Calculated properties

With optPBE-vdW, we obtain for Cu₂Ga₂ScY (P-3m1, no. 164) a density of states within about 0.4 eV of the Fermi energy of 0.580 states/eV per atom.